DFT results

indium fluoride in R-3c, at the r2SCAN geometry / G0W0 from PBE / calculated minimum vertical gap between the valence and conduction bands 8.02 eV [measured: band gap = 8.2 eV]